{"compound": "LiICl2", "space_group": "P63/mmc", "method": "SOGGA11", "lowest zone-centre optic mode frequency (negative when imaginary) [1/cm]": -493.4}
{"compound": "RuNi2Cu2 intermetallic", "space_group": "No. 44", "method": "MACE-MPA-0 (machine-learned potential)", "lowest zone-centre optic mode frequency (negative when imaginary) [1/cm]": 89.56}
{"compound": "MnSnPAs", "space_group": "No. 24", "method": "PET-OMat-S (machine-learned potential)", "remark": "not the ground state; doubtful: it relaxed to a cell whose proportions differ from the given one's by over 8%", "lowest zone-centre optic mode frequency (negative when imaginary) [1/cm]": 60.90}
{"compound": "C15H7Cl2N4O2", "space_group": "No. 14", "system": "under 1 GPa", "method": "r²SCAN+D3(BJ)", "lowest zone-centre optic mode frequency (negative when imaginary) [1/cm]": 26.86}
{"compound": "calcium platinum selenide CaPtSe3", "space_group": "No. 194", "method": "MACE-MPA-0 (machine-learned potential)", "remark": "doubtful: it relaxed to a cell whose proportions differ from the given one's by over 8%", "lowest zone-centre optic mode frequency (negative when imaginary) [1/cm]": -59.13}
{"compound": "NiIr7 intermetallic", "space_group": "No. 139", "method": "MACE-MPA-0 (machine-learned potential)", "lowest zone-centre optic mode frequency (negative when imaginary) [1/cm]": 100.5}
{"compound": "Ti2NbAl", "space_group": "P4/mmm", "method": "MACE-MPA-0 (machine-learned potential)", "lowest zone-centre optic mode frequency (negative when imaginary) [1/cm]": 166.9}
{"compound": "sodium gadolinium ruthenium hydride NaGdRuH6", "space_group": "No. 216", "method": "SevenNet-0 (machine-learned potential)", "lowest zone-centre optic mode frequency (negative when imaginary) [1/cm]": 109.9}